Simulation summary

- NH₂NH* → NHNH* + H* on Cu(111): r2SCAN+rVV10//rev-vdW-DF2 (remark: not checked against measurements) Δ_rE for separately adsorbed species 0.66 eV
- adsorbed layer of Br atoms on Rh(111), 1.01 nm² cell: r2SCAN+rVV10//rev-vdW-DF2 (remark: the slab's lower magnetic state isn't used) E_form per adsorbate (mean, 8.9 nm⁻², Br₂(g) reference) -1.85 eV, E_form per adsorbate (mean, 10.9 nm⁻², Br₂(g) reference) -1.41 eV, E_form per adsorbate (mean, 11.9 nm⁻², Br₂(g) reference) -1.27 eV
- gas-phase reaction Al(OEt)3 → Al(OEt)2 + OEt: CCSD(T)//PBE0-D3(BJ) (remark: not checked against measurements) bond dissociation energy at 298 K (as an enthalpy) 484.2 kJ/mol
- gas-phase reaction Mo(CH2CHCH2)4 → Mo(CH2CHCH2)2 + CH2CHCH2CH2CHCH2: PBE0-D3(BJ) (remark: the same calculation in ωB97M-V missed its lab check on main-group barriers; the saddle lies below the separated products; the products need a change of spin) ΔH‡_298 (single step) 123.4 kJ/mol, activation entropy at 298 K and 1 bar (one step) 7 J/(mol K)
- short-circuited metal-insulator-metal stack (metal: Pt(111), insulator: wurtzite Al₀.₆₇Sc₀.₃₃N(0001)), 8 cation planes thick, ordered alloy with zigzag chains of the rarer cation, fcc Pt strained to fit the film, single domain, with 1 N added for each outermost cation at its top interface, polarized toward the top interface, at the interface that the polarization points toward: r2SCAN+rVV10 (remark: not checked against measurements) areal density of N-N bonds 3.6 per nm², shortest length of N-N bonds 1.25 Å, mean length of N-N bonds 1.25 Å
- one Re atom on free-standing monolayer h-BN with a four-atom hole (one B and its three neighbours): RPBE on r2SCAN+rVV10 geometries (remark: the same calculation in r2SCAN+rVV10 missed its lab check) most favorable site energy, adatom on the perfect sheet as reference -2.84 eV
- β-SiC, interstitial tantalum atom (Taᵢ), in the growth that favours it most, with chemical potentials relative to the elements of -0.98 eV for Ta: r2SCAN with HSE06 band edges (remark: a lower state may be missing; not checked against measurements) ΔE_f(q = +2) with the Fermi energy at the VBM 8.26 eV, ΔE_f(q = +1) with the Fermi energy at the VBM 9.95 eV, ΔE_f(q = 0) with the Fermi energy at the VBM 12.01 eV, ΔE_f(q = -1) with the Fermi energy at the VBM 14.58 eV
- H interstitial defect in the vicinity of the nitrided SiO₂/4H-SiC{0001} polar-face interface, 1.1 Å into the amorphous SiO2 from interface 1, the Si face, (0001), of 4H-SiC against nitrided SiO2, bonded to 1 C at charge +2, bonded to 1 Si at charge -1: DFT-HSE06 (remark: one site in one model) total spin magnetic moment (q = +1) 0.00 μ_B, d(H–C), shortest bond of the H atom, q = +1 1.098 Å, q_IAO(H), charge state +1 0.18 e
- breaking of the Si-N bond by HF₂⁻(aq) in SiN_x modeled as the cluster Si(NH₂)₃-N(SiH₃)₂, 3 further explicit waters, etchant at 1 mol/L, associative path: ωB97M-V/SMD//B3LYP-D4 (remark: this method missed its lab check; probably overstates the barrier, as another protonated group would leave first; ωB97M-V's Si-N barriers are far below those from measured etch rates) maximum Gibbs energy rise from the reactants or any minimum to a later transition state at 25 °C 86.5 kJ/mol, log10 of the per-bond transition state theory rate in s⁻¹ at 25 °C in 1 M etchant -2.4, Eyring log(k_2/M⁻¹ s⁻¹) per bond at 25 °C and infinite dilution -0.8
- cubic BAs in F-43m, vacancy of B, in its lowest form at each charge: DD-r2SCAN (remark: the spin is unsure; not checked against measurements) lowest principal value of the elastic dipole tensor for q = -1, E_F = E_VBM (positive = expansive) -4.6 eV, elastic dipole tensor, middle principal component, q = -1, E_F at VBM, positive if the defect expands the lattice -4.6 eV, highest principal component of the elastic dipole tensor, P_max (charge state -1, Fermi level at the valence band maximum, positive for expansion of the host) 5.1 eV
- initially bare rutile TiO2(110), after adsorbing 2.6 HCl per nm², 1.15 nm² cell: r2SCAN+rVV10 (remark: sensitive to the slab's thickness) number of severed backbonds in the slab cell 0.0
- beta-Si₃N₄ in P6₃/m, nitrogen vacancy (V_N), charge 0, spin 1/2, on the N site with 3 Si at a mean 1.73 Å, about Cs symmetry: DD-PBE0 on HSE06 geometries N↑ − N↓ summed over all N atoms 0.30 electrons, N↑ − N↓ summed over all Si atoms 0.70 electrons
- Zn and Ti co-doped wurtzite Al₀.₆₇Sc₀.₃₃N (8.33% and 8.33% of cation sites, respectively), stress-free, one quasi-random Al24Sc16Ti4Zn4N48 cell, single domain: DFT-r2SCAN (remark: the same calculation in r2SCAN+rVV10 missed its lab check; uncertain, as one strain is very soft; functionals disagree widely) piezoelectric tensor component d33 34.7 pm/V
- Mo (110), bare, reaction [C4H7O]* + Mo(cht)(CO)3 → [C4H7O]Mo(cht)(CO)2* + CO (Mo(cht)(CO)3 = tricarbonyl(cycloheptatriene)molybdenum) at a full inhibitor layer of butanal (bound by butanal → C4H7O* + ½ H2; 5.9 per nm²), less one molecule per cell,, 1.54 nm² cell: rev-vdW-DF2//r2SCAN+rVV10 (remark: not checked against measurements; a spectator ligand has slipped on or left its metal; an unconfirmed saddle) E_TS − E(separated reactants) 2.48 eV, E_a from the adsorbed state 3.02 eV
- monoclinic Ga₂O₃, chromium-on-gallium substitution (Cr_Ga), charge +2, spin 1/2, on the Ga site with 4 O at a mean 1.84 Å, about Cs symmetry, nucleus: Ga with 6 O at 1.90 to 2.14 Å, 3.33 Å from the atom with the most spin: r2SCAN on HSE06 geometries ⁶⁹Ga quadrupolar coupling constant C_Q -10.6 MHz, Voronoi spin population of the atom 0.002 electrons
- gas-phase reaction Te(NEt2)2 + H2O → Te(NEt2)(OH) + HNEt2: PBE0-D3(BJ) imaginary frequency of the transition state (absolute value) 590 cm-1, length of the O-H bond being cleaved at the first-order saddle point 1.363 Å, length of the Te-N bond being cleaved at the first-order saddle point 2.183 Å, forming N-H bond length in the transition state 1.156 Å, forming Te-O bond length in the transition state 2.418 Å